Calculated properties

MACE-MPA-0+D3(BJ) (machine-learned potential) run on GeSi2N4 [Pm, #6], neutral missing germanium atom (VGe) (site 1 of 2), pure-element reservoirs, 42-atom supercell finished: formation enthalpy = 9.23 eV
PET-OMat-S (machine-learned potential) run on Si3C2Ge [P21], neutral Ge-on-Si antisite (site 2 of 3), 24-atom cell, from the pure elements finished: formation enthalpy = 0.73 eV
DFT (PBEsol) run on beta-tungsten monoboride, neutral missing tungsten atom (VW), 28-atom cell, W-rich growth conditions finished: formation enthalpy = 1.47 eV
DFT (PBEsol) run on In5GaAs5Sb [P3m1], neutral In vacancy (site 1 of 5), 48-atom cell, from the pure elements finished: formation enthalpy = 2.40 eV
PBE+D3(BJ) run on SnW2MoS8 [P3m1, #156], neutral sulfur-on-tungsten antisite defect (SW) (site 1 of 2), pure-element reservoirs, 36-atom supercell finished: formation enthalpy = 4.98 eV
PBE+D3(BJ) run on antimony trisulfide [R-3m, #166], neutral missing antimony atom (VSb), -0.5% biaxial (0001) strain, 35-atom supercell, Sb-rich conditions finished: formation enthalpy = 1.86 eV
MACE-MPA-0 (machine-learned potential) run on LuScTa2O8 [P2, #3], neutral tantalum interstitial (Ta(i)), pure-element reservoirs, 24-atom supercell finished: formation enthalpy = 5.29 eV
PET-MAD-S 1.6 (machine-learned potential) run on cubic Laves phase CaPt2, neutral missing calcium atom (VCa), 24-atom cell, Ca-rich growth conditions finished: formation enthalpy = 2.97 eV
r2SCAN+D3(BJ) run on face-centered cubic gold, neutral hydrogen interstitial (H(i)), pure-element reservoirs, 27-atom supercell (remark: doubtful: it includes the strain energy of another functional's geometry) finished: formation enthalpy = 0.83 eV
PET-OMAD-S (machine-learned potential) run on ordered Ta0.75Nb0.25C [Cmmm, #65], neutral missing tantalum atom (VTa) (site 1 of 2), pure-element reservoirs, 32-atom supercell finished: formation enthalpy = 4.33 eV
DFT (PBEsol) run on β-tin nitride, neutral missing nitrogen atom (VN) (site 1 of 2), 28-atom cell, Sn-rich growth conditions finished: formation enthalpy = 1.51 eV
PET-OMat-S (machine-learned potential) run on In4GaAlP6 [Pm, #6], neutral aluminum-on-phosphorus antisite defect (AlP) (next to 1 Ga and 3 In), pure-element reservoirs, 24-atom supercell finished: formation enthalpy = 2.35 eV
DFT (PBEsol) run on PdAu [R-3m, #166], neutral oxygen interstitial (O(i)), +0.8% biaxial strain in the (0001) plane (cubic {111}), 32-atom supercell, Au-rich conditions (remark: doubtful) finished: formation enthalpy = 1.03 eV
DFT-LDA run on ordered Mg0.5Zn0.5Ag3 [P4/mmm, #123], neutral missing silver atom (VAg) (next to 8 Ag and 4 Zn), pure-element reservoirs, 32-atom supercell (remark: doubtful: it includes the strain energy of another functional's geometry) finished: formation enthalpy = 1.34 eV
MACE-MPA-0 (machine-learned potential) run on palladium diselenide [Pbca, #61], neutral missing selenium atom (VSe), 24-atom cell, Se-rich growth conditions (remark: doubtful: it includes the strain energy of another functional's geometry) finished: formation enthalpy = 0.73 eV
DFT (PBE) run on spinel magnesium indium oxide, neutral missing indium atom (VIn), pure-element reservoirs, 28-atom supercell finished: formation enthalpy = 7.89 eV